Calculations on mobile holes (h⁺) in potassium trisulfide [No. 36] with r2SCAN + SOC yield a Seebeck coefficient at 600 K (doping 1e+18 per cm³) of 753 μV/K, a Seebeck coefficient at 600 K (doping 1e+19 per cm³) of 555 μV/K, a Seebeck coefficient at 600 K (doping 1e+20 per cm³) of 356 μV/K and a Seebeck coefficient at 600 K (doping 1e+21 per cm³) of 158 μV/K.

Calculations on conduction electrons in AgAl3As2Se2 [No. 115] with r2SCAN + SOC yield a Seebeck coefficient at 600 K (doping 1e+18 per cm³) of -411 μV/K, a Seebeck coefficient at 600 K (doping 1e+19 per cm³) of -237 μV/K and a Seebeck coefficient at 600 K (doping 1e+20 per cm³) of -137 μV/K.

Calculations on mobile holes (h⁺) in pyrite-type palladium pernitride with r2SCAN + SOC (remark: The undoped crystal's own electrons and holes change the coefficient by 10 μV/K or more up to 10²⁰ per cm³ at 300 K, up to 10²¹ at 600 K and up to 10²¹ at 900 K, and the second set's often at heavier doping and lower temperature too. Those values hang on the gap, and on giving electrons and holes the same relaxation time. r2SCAN usually makes a gap too narrow. HSE06 gives these bands a gap of 0.16 eV) yield a Seebeck coefficient at 600 K (doping 1e+18 per cm³) of 9 μV/K, a Seebeck coefficient at 600 K (doping 1e+19 per cm³) of 12 μV/K, a Seebeck coefficient at 600 K (doping 1e+20 per cm³) of 40 μV/K and a Seebeck coefficient at 600 K (doping 1e+21 per cm³) of 118 μV/K.

Calculations on electrons in SrPdPt2O6 [Cmmm] with r2SCAN + SOC (remark: The undoped crystal's own electrons and holes change the coefficient by 10 μV/K or more up to 10¹⁸ per cm³ at 300 K, up to 10²⁰ at 600 K and up to 10²⁰ at 900 K, and the second set's often at heavier doping and lower temperature too. Those values, of which some even have their sign reversed, hang on the gap, and on giving electrons and holes the same relaxation time. r2SCAN usually makes a gap too narrow. HSE06 gives these bands a gap of 1.67 eV) yield a Seebeck coefficient at 600 K (doping 1e+18 per cm³) of 17 μV/K, a Seebeck coefficient at 600 K (doping 1e+19 per cm³) of -153 μV/K, a Seebeck coefficient at 600 K (doping 1e+20 per cm³) of -290 μV/K and a Seebeck coefficient at 600 K (doping 1e+21 per cm³) of -124 μV/K.

With r2SCAN + SOC, we obtain for conduction electrons in pyrochlore yttrium dititanate a Seebeck coefficient at 600 K (doping 1e+18 per cm³) of -731 μV/K, a Seebeck coefficient at 600 K (doping 1e+19 per cm³) of -534 μV/K, a Seebeck coefficient at 600 K (doping 1e+20 per cm³) of -342 μV/K and a Seebeck coefficient at 600 K (doping 1e+21 per cm³) of -185 μV/K.

Calculations on mobile holes (h⁺) in triarsenic acid [No. 2] with r2SCAN + SOC (remark: The holes are so heavy that they may hop rather than move in bands, which the calculation assumes) yield a Seebeck coefficient at 600 K (doping 1e+18 per cm³) of 829 μV/K, a Seebeck coefficient at 600 K (doping 1e+19 per cm³) of 630 μV/K, a Seebeck coefficient at 600 K (doping 1e+20 per cm³) of 432 μV/K and a Seebeck coefficient at 600 K (doping 1e+21 per cm³) of 236 μV/K.

With r2SCAN + SOC, we obtain for conduction electrons in Cu2ZnSiTe3S [No. 8] (remark: The undoped crystal's own electrons and holes change the coefficient by 10 μV/K or more up to 10¹⁸ per cm³ at 600 K and up to 10¹⁹ at 900 K, and the second set's often at heavier doping and lower temperature too. Those values hang on the gap, and on giving electrons and holes the same relaxation time. r2SCAN usually makes a gap too narrow. HSE06 gives these bands a gap of 1.02 eV) a Seebeck coefficient at 600 K (doping 1e+18 per cm³) of -412 μV/K, a Seebeck coefficient at 600 K (doping 1e+19 per cm³) of -247 μV/K and a Seebeck coefficient at 600 K (doping 1e+20 per cm³) of -111 μV/K.

With r2SCAN + SOC, we obtain for holes in Li2SiO3 [Cmc21] a Seebeck coefficient at 600 K (doping 1e+18 per cm³) of 790 μV/K, a Seebeck coefficient at 600 K (doping 1e+19 per cm³) of 592 μV/K, a Seebeck coefficient at 600 K (doping 1e+20 per cm³) of 395 μV/K and a Seebeck coefficient at 600 K (doping 1e+21 per cm³) of 206 μV/K.

With r2SCAN + SOC, we obtain for conduction electrons in Tl2P2S6 [No. 71] a Seebeck coefficient at 600 K (doping 1e+18 per cm³) of -685 μV/K, a Seebeck coefficient at 600 K (doping 1e+19 per cm³) of -487 μV/K, a Seebeck coefficient at 600 K (doping 1e+20 per cm³) of -290 μV/K and a Seebeck coefficient at 600 K (doping 1e+21 per cm³) of -102 μV/K.

Calculations on mobile holes (h⁺) in KAsOF4 [No. 14] with r2SCAN + SOC (remark: The holes are so heavy that they may hop rather than move in bands, which the calculation assumes) yield a Seebeck coefficient at 600 K (doping 1e+18 per cm³) of 797 μV/K, a Seebeck coefficient at 600 K (doping 1e+19 per cm³) of 599 μV/K, a Seebeck coefficient at 600 K (doping 1e+20 per cm³) of 400 μV/K and a Seebeck coefficient at 600 K (doping 1e+21 per cm³) of 198 μV/K.

With r2SCAN + SOC, we obtain for holes in BaPd2S4 [P21/m] (remark: The undoped crystal's own electrons and holes change the coefficient by 10 μV/K or more up to 10¹⁸ per cm³ at 900 K, and the second set's often at heavier doping and lower temperature too. Those values hang on the gap, and on giving electrons and holes the same relaxation time. r2SCAN usually makes a gap too narrow. HSE06 gives these bands a gap of 1.78 eV) a Seebeck coefficient at 600 K (doping 1e+18 per cm³) of 739 μV/K, a Seebeck coefficient at 600 K (doping 1e+19 per cm³) of 541 μV/K, a Seebeck coefficient at 600 K (doping 1e+20 per cm³) of 343 μV/K and a Seebeck coefficient at 600 K (doping 1e+21 per cm³) of 151 μV/K.

Calculations on conduction electrons in lutetium scandate [No. 194] with HSE06 + SOC yield a Seebeck coefficient at 600 K (doping 1e+18 per cm³) of -688 μV/K, a Seebeck coefficient at 600 K (doping 1e+19 per cm³) of -490 μV/K, a Seebeck coefficient at 600 K (doping 1e+20 per cm³) of -292 μV/K and a Seebeck coefficient at 600 K (doping 1e+21 per cm³) of -100 μV/K.

Calculations on electrons in AsTeSe3 [P21/m] with HSE06 + SOC yield a Seebeck coefficient at 600 K (doping 1e+18 per cm³) of 4 μV/K, a Seebeck coefficient at 600 K (doping 1e+19 per cm³) of 4 μV/K, a Seebeck coefficient at 600 K (doping 1e+20 per cm³) of 5 μV/K and a Seebeck coefficient at 600 K (doping 1e+21 per cm³) of 8 μV/K.

Calculations on mobile holes (h⁺) in hexagonal dysprosium trihydride with r2SCAN + SOC (remark: The undoped crystal's own electrons and holes change the coefficient by 10 μV/K or more up to 10¹⁹ per cm³ at 300 K, up to 10¹⁹ at 600 K and up to 10²⁰ at 900 K, and the second set's often at heavier doping and lower temperature too. Those values hang on the gap, and on giving electrons and holes the same relaxation time. r2SCAN can close a real gap. In the DFT code and without spin-orbit coupling, HSE06 gives these bands a gap of 0.22 eV) yield a Seebeck coefficient at 600 K (doping 1e+18 per cm³) of 16 μV/K, a Seebeck coefficient at 600 K (doping 1e+19 per cm³) of 47 μV/K and a Seebeck coefficient at 600 K (doping 1e+20 per cm³) of 88 μV/K.

With r2SCAN + SOC, we obtain for conduction electrons in Cs3CdCl5 [No. 140] a Seebeck coefficient at 600 K (doping 1e+18 per cm³) of -512 μV/K, a Seebeck coefficient at 600 K (doping 1e+19 per cm³) of -316 μV/K, a Seebeck coefficient at 600 K (doping 1e+20 per cm³) of -139 μV/K and a Seebeck coefficient at 600 K (doping 1e+21 per cm³) of -17 μV/K.

With r2SCAN + SOC, we obtain for conduction electrons in lanthanum copper oxyselenide [No. 129] a Seebeck coefficient at 600 K (doping 1e+18 per cm³) of -555 μV/K, a Seebeck coefficient at 600 K (doping 1e+19 per cm³) of -358 μV/K, a Seebeck coefficient at 600 K (doping 1e+20 per cm³) of -170 μV/K and a Seebeck coefficient at 600 K (doping 1e+21 per cm³) of -65 μV/K.